Computed values

Formula  Symmetry  Case  Functional  Remark  a_iso(²⁷Al) [MHz]  Axial part b of the aluminum-27 hyperfine interaction (A∥ = A_iso + 2b) [MHz]
theta-Al₂O₃  -  substitutional fluorine on the oxygen site, charge 0, spin 1/2, on the O site with 3 Al at a mean 1.79 Å, about Cs symmetry, nucleus: Al with 3 O at 1.75 to 1.81 Å and 1 F at 1.97 Å, with the most spin, mean of 2 alike  r2SCAN on HSE06 geometries  this charge is never the stable one; the isotropic part lacks core polarization  518  27.0
wurtzite AlN  P63mc  O on N's site next to a vacancy of Al, charge -1, spin 1/2, about C1 symmetry, nucleus: Al with 4 N at 1.87 to 1.89 Å, 1.88 Å from the atom with the most spin  HSE06 hybrid DFT  the isotropic part lacks core polarization  -25.4  1.38
beta-Si₃N₄  -  substitutional aluminum on the silicon site paired with substitutional carbon on the silicon site, charge 0, spin 1/2, about C1 symmetry, nucleus: Al with 4 N at 1.81 to 1.93 Å, part of the defect, 3.33 Å from the atom with the most spin  DD-PBE0 on HSE06 geometries  the isotropic part lacks core polarization  -4.10  0.47